Calculated properties

We ran PBEsol on monoclinic MoP$_{4}$(001) (space group C2/c, #15) (film 8.1 angstroms in thickness) and found that its surface energy σ is 1.20 J m-2.
We ran PBEsol on the (11-20) surface of Zn4SSeTe2 (space group P3m1) (8.2 Å film) and found that its surface energy σ is 0.25 J m-2.
In experiments on In (I4/mmm), the mean surface energy is 0.674 J/m² (high temperature, near melting point). We ran PBEsol on hcp In(0001) (film 15.8 angstroms in thickness) and found that its surface energy σ is 0.44 J m-2.
When the (100) surface of Co2NiAl (space group I4/mmm) (7.0 Å film) is calculated with SevenNet-l3i5 (machine-learned potential), the surface energy σ is 2.10 J m-2.
When the (11-20) surface of GeSi2C2Sn (space group P3m1) (7.1 Å film) is calculated with PBE, the surface energy σ is 0.84 J m-2.
We ran PBEsol+U on tetragonal LiLaTiO$_{4}$(100) (space group P4/nmm, #129) (film 5.6 angstroms in thickness) (remark: doubtful: it includes the strain energy of another functional's geometry) and found that its surface energy σ is 1.17 J m-2.
We ran PBE+D4 on CsCl-type RbBr(110) (film 11.5 angstroms in thickness) (remark: doubtful: it includes the strain energy of another functional's geometry) and found that its surface energy σ is 0.20 J m-2.
We ran WC on the (11-20) surface of CoNiSi4 (space group R-3m) (7.5 Å film) (remark: doubtful: it includes the strain energy of another functional's geometry) and found that its surface energy σ is 1.79 J m-2.
We ran r2SCAN+SOC on the (001) surface of HfTa2C3 (space group I4/mmm) (20.2 Å film) and found that its surface energy σ is 1.75 J m-2.
We ran PBEsol on the (111) surface of MoIr3 (space group Pm-3m) (11.1 Å film) and found that its surface energy σ is 2.63 J m-2.
When tetragonal ZrSiS(100) (space group P4/nmm, #129) (film 5.3 angstroms in thickness) is calculated with PBE (remark: doubtful: it includes the strain energy of another functional's geometry), the surface energy σ is 1.76 J m-2.
When wolframite-type InVO$_{4}$(010) (film 17.2 angstroms in thickness) is calculated with PBE, the surface energy σ is 0.45 J m-2.
We ran PBE on the (0001) surface of α-Ga2O3 (space group R-3c) (9.1 Å film) and found that its surface energy σ is 0.90 J m-2.
When orthorhombic ordered Ni$_{2}$Ge$_{0.5}$Si$_{0.5}$(100) (space group Pmn2$_{1}$, #31) (film 3.7 angstroms in thickness) is calculated with r2SCAN+SOC (remark: doubtful: it includes the strain energy of another functional's geometry), the surface energy σ is 1.91 J m-2.
We ran PBE on orthorhombic KO$_{4}$Cl(001) (film 3.6 angstroms in thickness) (remark: doubtful: it includes the strain energy of another functional's geometry) and found that its surface energy σ is 0.15 J m-2.
We ran PBE on orthorhombic RuPtAuCu(110) (space group Pmm2, #25) (film 4.5 angstroms in thickness) and found that its surface energy σ is 1.37 J m-2.
We ran PW91 on orthorhombic NiCu$_{2}$(010) (space group Immm, #71) (film 8.8 angstroms in thickness) (remark: doubtful: it includes the strain energy of another functional's geometry) and found that its surface energy σ is 1.74 J m-2.
When orthorhombic perovskite NaMgF$_{3}$(001) (film 5.4 angstroms in thickness) is calculated with PBEsol, the surface energy σ is 0.62 J m-2.
When the (0001) surface of β-MoSi2 (space group P6222) (10.9 Å film) is calculated with PBE, the surface energy σ is 2.02 J m-2.
We ran PET-OMAD-S (machine-learned potential) on the (001) surface of TiGeSi (space group C2/c) (6.5 Å film) and found that its surface energy σ is 1.83 J m-2.
When orthorhombic PtNiSi$_{2}$(100) (space group Pmn2$_{1}$, #31) (film 5.2 angstroms in thickness) is calculated with PET-OMat-S (machine-learned potential), the surface energy σ is 1.47 J m-2.
When hexagonal SrLa(11$\bar{2}$0) (space group P$\bar{6}$m2, #187) (film 5.8 angstroms in thickness) is calculated with PBE (remark: doubtful: it includes the strain energy of another functional's geometry), the surface energy σ is 0.52 J m-2.
We ran revPBE+D3(BJ) on tetragonal CaCdF$_{4}$(101) (space group P4/mmm, #123) (film 12.7 angstroms in thickness) (remark: doubtful: it includes the strain energy of another functional's geometry) and found that its surface energy σ is 0.56 J m-2.
When the (001) surface of rock-salt InN (space group Fm-3m) (9.3 Å film) is calculated with PET-MAD-S 1.6 (machine-learned potential), the surface energy σ is 0.95 J m-2.
We ran PET-OMat-S (machine-learned potential) on monoclinic Fe$_{2}$CoNi$_{3}$(100) (space group C2, #5) (film 6.1 angstroms in thickness) and found that its surface energy σ is 2.08 J m-2.
We ran PW91+SOC on rhombohedral GePbCSn(11$\bar{2}$0) (space group R3m, #160) (film 4.1 angstroms in thickness) (remark: doubtful: it includes the strain energy of another functional's geometry) and found that its surface energy σ is 0.49 J m-2.
We ran r2SCAN+rVV10 on Zr$_{2}$InC MAX phase(11$\bar{2}$0) (film 5.0 angstroms in thickness) (remark: doubtful: it includes the strain energy of another functional's geometry) and found that its surface energy σ is 2.26 J m-2.
When a (001) slab of niningerite (MgS) (film 7.8 angstroms in thickness) is calculated with AM05, the surface energy σ is 0.52 J m-2.
When tetragonal Ti$_{2}$Ag(110) (space group I4/mmm, #139) (film 10.4 angstroms in thickness) is calculated with PBEsol (remark: doubtful: it includes the strain energy of another functional's geometry), the surface energy σ is 2.04 J m-2.
We ran PBE on orthorhombic In$_{2}$B(001) (space group Pnnm, #58) (film 7.6 angstroms in thickness) and found that its surface energy σ is 0.64 J m-2.
We ran MACE-MPA-0 (machine-learned potential) on C54 TiSi$_{2}$(001) (space group Fddd, #70) (film 10.6 angstroms in thickness) and found that its surface energy σ is 1.76 J m-2.
We ran PBEsol+D3(BJ) on orthorhombic ordered Ga$_{0.5}$Al$_{0.5}$As(010) (space group Pmc2$_{1}$, #26) (film 20.8 angstroms in thickness) (remark: doubtful: it includes the strain energy of another functional's geometry) and found that its surface energy σ is 0.97 J m-2.